First-principles data

Tm3AlO6 (R-3) was studied in r2SCAN meta-GGA, where its density equals 8.41 g/cm³ and its energy above competing phases equals 38 meV/atom.

potassium bismuthate (Pnma) was studied in BEEF-vdW, where its density equals 5.62 g/cm³ and its energy above competing phases equals 79 meV/atom.

Within r2SCAN+rVV10, Y<sub>2</sub>CTe (R-3m) is found to have a density of 5.94 g/cm³, a cohesive energy of 5.84 eV/atom and a states at Fermi level of 0.083 per eV per atom.

MgGa<sub>2</sub>SiN<sub>4</sub> (Pmn2<sub>1</sub>) was studied in r2SCAN+rVV10, where its density equals 4.71 g/cm³, its energy above competing phases equals 6 meV/atom and its cohesive energy equals 5.05 eV/atom.

Within r2SCAN meta-GGA, Zn<sub>4</sub>In<sub>8</sub>Se<sub>15</sub>S (R3m) is found to have a density of 5.76 g/cm³, an energy above competing phases of 42 meV/atom and a cohesive energy of 3.07 eV/atom.

Within r2SCAN meta-GGA, Ba<sub>6</sub>Mg<sub>19</sub>Al<sub>4</sub> (R3m) is found to have a density of 2.81 g/cm³, an energy above competing phases of -1 meV/atom, a cohesive energy of 2.17 eV/atom and a states at Fermi level of 0.41 per eV per atom.

Ge3Mo4N3 (P63/mcm) was studied in r2SCAN meta-GGA, where its density equals 8.04 g/cm³, its cohesive energy equals 4.97 eV/atom and its states at Fermi level equals 0.482 per eV per atom.

Within r2SCAN meta-GGA, LuAl<sub>4</sub> (Imma) is found to have a density of 5.23 g/cm³, an energy above competing phases of 34 meV/atom, a cohesive energy of 4.06 eV/atom and a states at Fermi level of 0.26 per eV per atom.

Ca2Ta2O7 (P21) was studied in r2SCAN meta-GGA, where its density equals 6.55 g/cm³, its energy above competing phases equals -9 meV/atom and its cohesive energy equals 6.96 eV/atom.

Within r2SCAN+rVV10, CsTi<sub>3</sub>GaBi<sub>4</sub> (P6/mmm) is found to have a density of 7.35 g/cm³, an energy above competing phases of 96 meV/atom, a cohesive energy of 3.53 eV/atom and a states at Fermi level of 0.26 per eV per atom.

AuC<sub>12</sub>F<sub>23</sub> (P1) (NM calculation) was studied in rev-vdW-DF2, where its density equals 2.61 g/cm³.

Within HSE06 hybrid DFT, Rb<sub>3</sub>DySc<sub>2</sub>O<sub>6</sub> (P6<sub>3</sub>/mcm) is found to have a density of 5.43 g/cm³ and an energy above competing phases of 21 meV/atom.

tetragonal NaZr₆AlBi (P4/nmm) was studied in r2SCAN meta-GGA, where its density equals 6.22 g/cm³, its energy above competing phases equals 87 meV/atom, its cohesive energy equals 4.80 eV/atom and its states at Fermi level equals 1.21 per eV per atom.

CsSi<sub>17</sub>P<sub>3</sub> (Pmmn) was studied in r2SCAN+rVV10, where its density equals 2.59 g/cm³, its energy above competing phases equals 13 meV/atom and its cohesive energy equals 4.57 eV/atom.

Within r2SCAN+rVV10, Rb<sub>4</sub>TeSe (P2<sub>1</sub>/m) is found to have a density of 3.68 g/cm³, an energy above competing phases of 5 meV/atom and a cohesive energy of 2.65 eV/atom.

Within DFT (PBEsol), AgZnSiO<sub>2</sub>(BO<sub>3</sub>) (I-4) is found to have a density of 3.55 g/cm³ and an energy above competing phases of 118 meV/atom.